{"compound": "interstitial Na near the interface of Si4O5N2 on Si(001)", "system": "1.4 Å into the amorphous Si4O5N2 from interface 2, bonded to 6 O at charge +1", "method": "DFT-HSE06", "remark": "one site in one model; shallow levels aren't counted", "thermodynamically stable charge state across the entire band gap of Si [e]": 1}